## ordered Sn$_{0.9}$Si$_{0.1}$ (No. 82)
optB86b-vdW results
density of states within about 0.4 eV of the Fermi level: 0.080 states/eV per atom

## HfCu3Se4 (P-43m)
optB88-vdW results
density of states within about 0.4 eV of the Fermi level: 0.688 states/eV per atom

## Co2Si (Fm-3m)
WC results
density of states within about 0.4 eV of the Fermi level: 1.432 states/eV per atom

## La8AgAuAl2 (I4/mmm)
DFT-PBEsol results
density of states within about 0.4 eV of the Fermi level: 1.010 states/eV per atom
shear modulus (Hill average): 18.33 GPa
Young's modulus (Hill average): 47.37 GPa
Poisson's ratio (Hill average): 0.292
longitudinal speed of sound in a polycrystal: 2.935 km/s
transverse speed of sound in a polycrystal: 1.590 km/s

## Cu$_{3}$SbS$_{4}$ (No. 215)
DFT-PBEsol results
density of states within about 0.4 eV of the Fermi level: 0.362 states/eV per atom

## MoGaSb (No. 107)
vdW-DF results
density of states within about 0.4 eV of the Fermi level: 0.337 states/eV per atom

## Mn$_{2}$AsPSe$_{8}$ (No. 2)
MGGAC results
density of states within about 0.4 eV of the Fermi level: 0.255 states/eV per atom
spin polarisation near the Fermi level: 7.89 %
largest spin moment on one atom: 3.169 μB

## NbAu4 (Fmmm)
DFT-r2SCAN results
density of states within about 0.4 eV of the Fermi level: 0.483 states/eV per atom
highest zone-centre vibration of the computed cell: 202.8 cm⁻¹

## RhPt$_{5}$ (No. 123)
WC results
density of states within about 0.4 eV of the Fermi level: 1.554 states/eV per atom

## Ti$_{6}$SnPb (No. 38)
DFT-r2SCAN results
density of states within about 0.4 eV of the Fermi level: 1.075 states/eV per atom
highest zone-centre vibration of the computed cell: 278.2 cm⁻¹
energy of mixing from Ti3Sn and Ti3Pb in the Cmcm structure: 1.605 meV/atom

## Y$_{6}$In$_{2}$GaP$_{3}$ (No. 12), (010) plane strained biaxially by +1%
DFT (LDA) results
density of states within about 0.4 eV of the Fermi level: 0.521 states/eV per atom

## ordered Hf$_{0.8}$Zr$_{0.2}$S$_{1.8}$Te$_{0.2}$ (No. 156), -1.5% [11$\bar{2}$0] uniaxial strain
optB88-vdW results
density of states within about 0.4 eV of the Fermi level: 0.173 states/eV per atom
energy relative to the unstrained cell: 2.107 meV/atom
uniaxial stress, positive in tension: -1.990 GPa